First-principles data

When Zr3Si/a-Al2O3 is calculated with DFT-r2SCAN (remark: a learned potential made the glass; this method failed a lab check: effective work function on HfO₂), the effective metal work function is 3.605 eV.

We ran DFT-r2SCAN on largely disordered Al3Pb on amorphous HfO2 (remark: a learned potential made the glass; this method failed its lab check) and found that its effective metal work function is 3.562 eV.

When In3Al/a-SiO2 is calculated with DFT-r2SCAN (remark: a learned potential made the glass), the effective metal work function is 3.943 eV, the metal work function after separation from the dielectric is 4.030 eV and the ideal work of separation with unrelaxed surfaces is 0.073 J/m^2.

When crystalline Au3Ta on amorphous ZrO2 with 4.5 O/nm² between them is calculated with DFT-r2SCAN (remark: a learned potential made the glass; this method failed its lab check), the effective metal work function is 4.693 eV.

When Pb3Ru/a-Al2O3 is calculated with DFT-r2SCAN (remark: a learned potential made the glass; this method failed a lab check: effective work function on HfO₂), the effective metal work function is 4.118 eV.

When crystalline Rh on amorphous Al2O3 with 2 O/nm² between them is calculated with DFT-r2SCAN (remark: a learned potential made the glass; this method failed its lab check), the effective metal work function is 5.263 eV.

When Cd3Ir/a-Al2O3 is calculated with DFT-r2SCAN (remark: a learned potential made the glass; this method failed a lab check: effective work function on HfO₂), the effective metal work function is 3.857 eV.

We ran DFT-r2SCAN on Mo3Ru/a-HfO2 (remark: a learned potential made the glass; this method failed a lab check: effective work function on HfO₂) and found that its effective metal work function is 3.890 eV.

When TcZr on amorphous ZrO2 is calculated with DFT-r2SCAN (remark: a learned potential made the glass; this method failed a lab check: effective work function on HfO₂), the effective metal work function is 3.859 eV.

We ran DFT-r2SCAN on largely disordered ScZn/a-ZrO2, with 2 O/nm² at the interface (remark: a learned potential made the glass; this method failed its lab check) and found that its effective metal work function is 3.438 eV.

We ran DFT-r2SCAN on LuNb/a-SiO2 (remark: a learned potential made the glass) and found that its effective metal work function is 3.229 eV and its metal work function after separation from the dielectric is 2.957 eV.

When crystalline Be/a-Al2O3, with 4.5 O/nm² at the interface is calculated with DFT-r2SCAN (remark: a learned potential made the glass; this method failed its lab check), the effective metal work function is 3.728 eV.

When crystalline Nb3Pt on amorphous Al2O3 with 4.5 O/nm² between them is calculated with DFT-r2SCAN (remark: a learned potential made the glass; this method failed its lab check), the effective metal work function is 4.470 eV.

We ran DFT-r2SCAN on crystalline Mo3AlN4/a-ZrO2 (remark: a learned potential made the glass; this method failed its lab check) and found that its effective metal work function is 3.631 eV.

We ran DFT-r2SCAN on crystalline Nb3TiC4/a-HfO2, with 4.5 O/nm² at the interface (remark: a learned potential made the glass; this method failed its lab check) and found that its effective metal work function is 3.823 eV.

When largely disordered Zr3Al/a-HfO2, with 7 O/nm² at the interface is calculated with DFT-r2SCAN (remark: a learned potential made the glass; this method failed its lab check), the effective metal work function is 3.415 eV.

We ran DFT-r2SCAN on Co3Pt/a-SiO2 (remark: a learned potential made the glass) and found that its effective metal work function is 4.502 eV, its metal work function after separation from the dielectric is 4.639 eV and its ideal work of separation with unrelaxed surfaces is 0.826 J/m^2.

When crystalline Ti3NbN4/a-Al2O3 is calculated with DFT-r2SCAN (remark: a learned potential made the glass; this method failed its lab check), the effective metal work function is 3.495 eV.

We ran DFT-r2SCAN on Pt3Mo/a-HfO2 (remark: a learned potential made the glass; this method failed a lab check: effective work function on HfO₂) and found that its effective metal work function is 4.717 eV.

We ran DFT-r2SCAN on crystalline Hf on amorphous HfSiO4 with 7 O/nm² between them (remark: a learned potential made the glass; this method failed its lab check) and found that its effective metal work function is 3.908 eV.

We ran DFT-r2SCAN on Ir/a-Al2O3 (remark: a learned potential made the glass; this method failed a lab check: effective work function on HfO₂) and found that its effective metal work function is 4.862 eV.

When crystalline Hf3VN4 on amorphous HfO2 with 7 O/nm² between them is calculated with DFT-r2SCAN (remark: a learned potential made the glass; this method failed its lab check), the effective metal work function is 4.570 eV.

When Mg3Ru/a-SiO2 is calculated with DFT-r2SCAN (remark: a learned potential made the glass), the effective metal work function is 3.300 eV and the metal work function after separation from the dielectric is 3.195 eV.

We ran DFT-r2SCAN on crystalline NbZr on amorphous ZrO2 (remark: a learned potential made the glass; this method failed its lab check) and found that its effective metal work function is 3.554 eV.

We ran DFT-r2SCAN on largely disordered TlW/a-ZrO2, with 2 O/nm² at the interface (remark: a learned potential made the glass; this method failed its lab check) and found that its effective metal work function is 4.235 eV.

We ran DFT-r2SCAN on Mg3W/a-HfO2 (remark: a learned potential made the glass; this method failed a lab check: effective work function on HfO₂) and found that its effective metal work function is 3.292 eV.

When Hf3Ta/a-ZrO2 is calculated with DFT-r2SCAN (remark: a learned potential made the glass; this method failed a lab check: effective work function on HfO₂), the effective metal work function is 3.683 eV.

We ran DFT-r2SCAN on crystalline Rh3Ir on amorphous HfO2 with 7 O/nm² between them (remark: a learned potential made the glass; this method failed its lab check) and found that its effective metal work function is 5.938 eV.

When Hf3Si/a-ZrO2 is calculated with DFT-r2SCAN (remark: a learned potential made the glass; this method failed a lab check: effective work function on HfO₂), the effective metal work function is 3.701 eV.

We ran DFT-r2SCAN on Sr3Nb/a-Al2O3 (remark: a learned potential made the glass; this method failed a lab check: effective work function on HfO₂) and found that its effective metal work function is 3.291 eV.

We ran DFT-r2SCAN on crystalline Nb3Al on amorphous HfO2 with 7 O/nm² between them (remark: a learned potential made the glass; this method failed its lab check) and found that its effective metal work function is 3.933 eV.

When Os/a-HfSiO4 is calculated with DFT-r2SCAN (remark: a learned potential made the glass; this method failed a lab check: effective work function on HfO₂), the effective metal work function is 4.657 eV.